Computed values

Calculations on the (100) surface of PtRu2GaAl2 (Cmmm) (10.6 Å film) with LDA (remark: doubtful: it includes the strain energy of another functional's geometry) yield a surface energy of 2.5 J/m².
Calculations on the (001) surface of HfZrO4 (P21) (10.5 Å film) with LAK (remark: doubtful: it includes the strain energy of another functional's geometry) yield a surface energy of 2.8 J/m².
Calculations on the (010) facet of ordered Hf0.5Zr0.5Si (Pmc21) (15.9 Å slab) with BLYP (remark: doubtful: it includes the strain energy of another functional's geometry) yield a surface energy of 1.8 J/m².
With MACE-MPA-0 (machine-learned potential), we obtain for the (100) facet of potassium cadmium antimonide KCdSb (P4/nmm) (4.8 Å slab) a surface energy of 0.4 J/m².
Calculations on the (001) facet of nickel boride NiB (Cmcm) (10.4 Å slab) with PET-OMat-S (machine-learned potential) yield a surface energy of 2.4 J/m².
Calculations on the (100) facet of Au-In compound Au3In (Pmmn) (7.1 Å slab) with PBE+D3(BJ) (remark: doubtful: it includes the strain energy of another functional's geometry) yield a surface energy of 1.3 J/m².
Calculations on the (0001) surface of Nb3S4 (P63/m) (6.7 Å film) with GGA-PBEsol yield a surface energy of 1.2 J/m².
Calculations on the (100) surface of HfNi2Si2 (I4/mmm) (5.6 Å film) with r²SCAN yield a surface energy of 2.4 J/m².
Calculations on the (100) facet of tin antimonide SnSb (I-4m2) (6.1 Å slab) with GGA-PBE yield a surface energy of 0.2 J/m².
With GGA-PBE, we obtain for the (11-20) facet of Cu-Al compound Cu4Al3 (R-3m) (6.7 Å slab) (remark: doubtful: it includes the strain energy of another functional's geometry) a surface energy of 1.4 J/m².
With LDA, we obtain for the (11-20) facet of ordered GaP0.5Sb0.5 (P3m1) (8.1 Å slab) (remark: doubtful: it includes the strain energy of another functional's geometry) a surface energy of 0.6 J/m².
Calculations on the (11-20) facet of Ag-Pd-Sn compound Ag2PdSn (P3m1) (9.2 Å slab) with PET-OMAD-S (machine-learned potential) yield a surface energy of 0.7 J/m².